Calculated properties

Ti4CN3(110) in P2/c, no. 13, slab thickness = 7.6 Å / r2SCAN+D3(BJ) / work function: 2.7 eV
HfZrAg(100) in P4/nmm, no. 129, slab thickness = 4.6 Å / r²SCAN / work function: 3.4 eV
Cu2AsSe2S(010) in Cmc21, no. 36, slab thickness = 3.7 Å / GGA-PBEsol / work function: 5.4 eV
Pd2Te2SeS in P3m1, no. 156, isolated sheet, 2-layer slab / LDA (remark: doubtful) / work function: 6.0 eV
HfPd2Au6, (100) thin film, film thickness ~12 Å, plane indexed on the ordered lattice / GGA-PBEsol / work function: 4.7 eV
YNi4ZnSn2(11-20) in R-3m, no. 166, slab thickness = 10.5 Å / GAM / work function: 4.1 eV
V2Au in C2/m, (001) surface, 11.8 Å film / GAM / work function: 4.5 eV
PuOBr in P4/nmm, (100) surface, 6.1 Å film / optPBE-vdW (remark: doubtful) / work function: 3.6 eV